Computed values

crystal, space group, theory, result
orthorhombic W2OsB2, Pnnm, r²SCAN, volume 11.2 A^3/atom
Ca4Nb2O9, P21/c, HSE, computed bandgap energy 5.03 eV